DFT results

Within r²SCAN, Ca1 Mg3 O5 V1 in No. 160 is found to have an enthalpy of formation of -2.83 eV/atom.
Al1 Ga2 Li3 O6 in No. 12 was studied in r²SCAN, where its net spin moment equals 0.00 μB/atom.
Ag1 B1 S2 in No. 122 was studied in r2SCANh, where its calculated band-gap energy equals 2.97 eV.
Within r²SCAN, Cr2PuO7 in Cmc21 is found to have a maximum atomic magnetic moment μ_max of 3.65 Bohr magnetons, a μ_0M_s of 0.00 T and a lowest energy among non-FM spin configurations, referenced to FM of -13 meV per magnetic atom.
Ru2 W1 Zn1 in No. 225 was studied in r²SCAN, where its enthalpy of formation equals -0.17 eV/atom.
B2 Be1 Mn2 in No. 127 was studied in r²SCAN, where its net spin moment equals 0.00 μB/atom.
Li3OsO4 in P2/c was studied in r²SCAN, where its mean atomic volume equals 9.0 Å³ per atom.
Cr1 F1 I5 Rb3 in No. 6 was studied in r2SCAN+rVV10, where its calculated band-gap energy equals 0.95 eV.
Within r²SCAN, FeCrSe2 in P-3m1 is found to have a maximum atomic magnetic moment μ_max of 3.34 Bohr magnetons, a μ_0M_s of 0.00 T, an absolute DOS spin polarization at EF of 100 % and a lowest energy among non-FM spin configurations, referenced to FM of -93 meV per magnetic atom.
As2 Ba1 In1 Li1 in No. 119 was studied in HSE, where its calculated band-gap energy equals 0.95 eV.
Br8 Cr1 Os1 in No. 5 was studied in r2SCAN+rVV10, where its maximum atomic magnetic moment μ_max equals 2.68 Bohr magnetons, its μ_0M_s equals 0.00 T and its lowest energy among non-FM spin configurations, referenced to FM equals -41.8 meV per magnetic atom.
Ag1 Cs1 F5 in No. 65 was studied in r²SCAN, where its enthalpy of formation equals -1.67 eV/atom.
Within GGA-PBE, Br3 Cl2 Rb2 Sc1 in No. 42 is found to have a calculated band-gap energy of 3.43 eV.
Within r²SCAN, Cs1 Ru1 Se2 in No. 12 is found to have a mean atomic volume of 32.2 Å³ per atom.
Within r²SCAN, Be3 H7 Rb1 in No. 5 is found to have a mean atomic volume of 10.7 Å³ per atom.
Fe3F8 in C2/m was studied in r2SCAN+U, where its mean atomic volume equals 13.1 Å³ per atom.
When F3 Fe1 (R-3c) is measured, the formation enthalpy is -1042 kJ/mol (298 K). F3 Fe1 in No. 204 was studied in r²SCAN, where its enthalpy of formation equals -2.62 eV/atom.
Fe2VBr6 in C2/m was studied in r2SCAN+rVV10, where its mean atomic volume equals 25.1 Å³ per atom.
Fe2AuF3 in C2 was studied in r²SCAN, where its calculated smallest direct gap equals 0.10 eV.
Within r²SCAN, Cr5 Na1 Se8 in No. 2 is found to have a mean atomic volume of 20.7 Å³ per atom.
benitoite-type BaTiGe3O9 was studied in r2SCAN+rVV10, where its calculated band-gap energy equals 3.74 eV.
Within HSEsol, Cs1 S4 Si1 Y1 in No. 19 is found to have a mean atomic volume of 26.3 Å³ per atom.
SrEuCo4P4 in P4/mmm was studied in r²SCAN, where its shear modulus μ equals 49 GPa and its E-modulus equals 125 GPa.
cristobalite-type BAsO4 in No. 82 was studied in HSE, where its net spin moment equals 0.00 μB/atom.
C4 Mn1 Sc2 Ti1 in No. 71 was studied in GGA-PBE, where its shear modulus μ equals 121.9 GPa and its E-modulus equals 299 GPa.
Within r2SCAN+rVV10, Na3YBr6 in P21/c is found to have a calculated band-gap energy of 4.77 eV.
Within r²SCAN, Ca4Cd2AsP3 in Cm is found to have a mean atomic volume of 24.2 Å³ per atom.
ordered Ba0.5Sr0.5I2 in No. 141 was studied in r2SCAN+rVV10, where its net spin moment equals 0.00 μB/atom.
Eu2 Mg1 in No. 140 was studied in GGA-PBE, where its shear modulus μ equals 7 GPa and its E-modulus equals 18 GPa.
Ba3Mo2O5N2 in Imm2 was studied in r²SCAN, where its mean atomic volume equals 14.8 Å³ per atom.
Cl6 Cr2 Fe1 in No. 58 was studied in r2SCAN+U+rVV10, where its transport spin polarization for the optimal current direction equals 0.0 %, its max. AM spin splitting equals 0.00 eV, its average altermagnetic (AM) splitting of opposite-spin bands equals 0.000 eV and its stabilization energy of the best altermagnetic state over the best non-altermagnetic state equals -8.0 meV per magnetic atom.
Within r²SCAN, As4 Fe3 Mn1 in No. 6 is found to have a mean atomic volume of 14.7 Å³ per atom.